Computed values

Q: What does r²SCAN linear response, Monte Carlo give for CrMoO3 (R-3)?
A: The Néel point calculated by the linear-response method is 827 K.

Q: What does r²SCAN linear response, Monte Carlo give for LiCuMn3Te4 (Pna21) (transition: Néel)?
A: The Néel point calculated by the linear-response method is 193 K.